r2SCAN gives Mg₂ZnO₃ (space group P-3m1, No. 164) (at 600 K) a lattice thermal conductivity (a) of 7.0 W/(m K), a lattice thermal conductivity (b) of 7.0 W/(m K) and a lattice thermal conductivity (c) of 4.3 W/(m K).
r2SCAN+U gives ZnMn₃F₈ (space group C222, No. 21) (at 300 K) a lattice thermal conductivity (a) of 3.0 W/(m K), a lattice thermal conductivity (b) of 3.3 W/(m K) and a lattice thermal conductivity (c) of 2.8 W/(m K).
r2SCAN gives orthorhombic perovskite NaSbO₃ (at 300 K) a lattice thermal conductivity of 8.3 W/(m K), an isotopically pure lattice thermal conductivity of 8.4 W/(m K), a lattice thermal conductivity in 100 nm grains of 6.0 W/(m K), a lattice thermal diffusivity of 2.9 mm²/s, an isochoric heat capacity of 2.84 MJ/(m³ K) and a heat capacity weighted anharmonic linewidth percent of frequency of 1.5.
r2SCAN gives OsSbSe (space group P2₁/c, No. 14) (at 600 K) a lattice thermal conductivity (a) of 10 W/(m K), a lattice thermal conductivity (b) of 9.3 W/(m K) and a lattice thermal conductivity (c) of 10 W/(m K).
r2SCAN predicts that Ba₃WO₆ (space group R-3, No. 148) (at 300 K) has a lattice thermal conductivity of 2.7 W/(m K), an isotopically pure lattice thermal conductivity of 2.7 W/(m K), a lattice thermal conductivity in 100 nm grains of 1.9 W/(m K), a lattice thermal diffusivity of 1.5 mm²/s, an isochoric heat capacity of 1.87 MJ/(m³ K) and a heat capacity weighted anharmonic linewidth percent of frequency of 3.1.
r2SCAN gives Ag₂Mg₃F₈ (space group C2/m, No. 12) (at 300 K) a lattice thermal conductivity of 2.0 W/(m K), an isotopically pure lattice thermal conductivity of 2.0 W/(m K), a lattice thermal conductivity in 100 nm grains of 1.7 W/(m K), a lattice thermal diffusivity of 0.74 mm²/s, an isochoric heat capacity of 2.62 MJ/(m³ K) and a heat capacity weighted anharmonic linewidth percent of frequency of 4.2.
r2SCAN predicts that LaNbO₄ (space group P2/c, No. 13) (at 300 K) has a lattice thermal conductivity (a) of 5.3 W/(m K), a lattice thermal conductivity (b) of 4.3 W/(m K) and a lattice thermal conductivity (c) of 5.3 W/(m K).
r2SCAN gives CuInSiS₄ (space group I-4, No. 82) (at 600 K) a lattice thermal conductivity (a) of 3.0 W/(m K), a lattice thermal conductivity (b) of 3.0 W/(m K) and a lattice thermal conductivity (c) of 4.0 W/(m K).